| Compound | Symmetry | Case | Method | Remark | Atomic volume [Å³ per atom] |
|---|---|---|---|---|---|
| FeSb2O6 | P-31m | P-31m-ordered, unlike-pair fraction 33% | r2SCAN meta-GGA | - | 12.2 |
| Pb3Mn5S8 | P3m1 | - | PET-OMat-S (machine-learned potential) | not the ground state | 26.6 |